Simulation summary

[rev-vdW-DF2] otherwise H-saturated Si(111) surface, band of the Si-H stretch of SiH bonded to two Cl and Si (one mode per cell) at the reacting site after the step SiH2Cl2(g) → SiHCl2* + H* (at two neighbouring top atoms (bare Si and bare Si)), cell area 1.2 nm² (remark: the product may have lower forms): avg. bond length (stretching bonds) = 1.492 Å
[r2SCAN+rVV10] a-SiO₂ terminated by OH at an areal density of 4.1 nm⁻², band of the O-H stretch of OH bonded to Si (one mode per cell) at the reacting site after the step O-H* + O-Hf(NEtMe)3* → (O)2Hf(NEtMe)2* + HNEtMe (earlier: Hf(NEtMe)4 binds at O-H and loses NEtMe as HNEtMe), cell area 1.5 nm² (remark: one small patch, and a learned potential made the glass; the product may have lower forms): avg. bond length (stretching bonds) = 0.965 Å, Cartesian harmonic force constant k coupling the two atoms along their bond = 48.3 eV/Å²
[r2SCAN+rVV10] β-Si₃N₄(0001) surface terminated with 6.0 NH₂ and 6.0 NH per nm², band of the antisymmetric N-H stretch of weakly hydrogen-bonded NH2 bonded to Si (one mode per cell) at the reacting site before the step N-H* + SiH2I2 → N-SiH2I* + HI, cell area 1.5 nm²: avg. bond length (stretching bonds) = 1.011 Å, Cartesian harmonic force constant k coupling the two atoms along their bond = 41.9 eV/Å², H···N hydrogen-bond length = 2.24 Å
[DFT (PBEsol)] bare monoclinic HfO2(-111), band of the symmetric C-H stretch of CH3 bonded to Si (3 modes per cell) at the reacting site after the step SiMe3(NMe2) → SiMe3* + NMe2*, 1.3 nm² cell (remark: the product may have lower forms): avg. bond length (stretching bonds) = 1.104 Å
[rev-vdW-DF2] AlN(10-10) slab with a single H adsorbed on every top-layer N and a single NH₂ on every top-layer Al, band of the Al-N stretch of NH2 bonded to Al (mixed with the motion of the slab's own bonds; one mode per cell) at the reacting site after the step N-H* + SiMe3(NMe2) → N-SiMe3* + HNMe2, cell area 0.9 nm² (remark: the product may have lower forms): avg. bond length (stretching bonds) = 1.843 Å
[r2SCAN+rVV10] amorphous Al2O3 with 7.2 OH per nm², band of the Al-O stretch of OH bonded to Al (mixed with the motion of the slab's own bonds; one mode per cell) at the reacting site before the step O-H* + SiMe3(NMe2) → O-SiMe3* + HNMe2, 1.1 nm² cell (remark: one small patch, and a learned potential made the glass): avg. bond length (stretching bonds) = 1.716 Å, Cartesian harmonic force constant k coupling the two atoms along their bond = 21.6 eV/Å², contribution of the assigned motion to the band = 75 %
[DFT (PBEsol)] diamond (111) slab with every top-layer C capped by a single H, band of the symmetric Mo-O stretch of O bonded to Mo (one mode per cell) at the reacting site after the step C-H* + MoO2Cl2 → C-MoO2Cl* + HCl, cell area 0.9 nm² (remark: the product may have lower forms): avg. bond length (stretching bonds) = 1.687 Å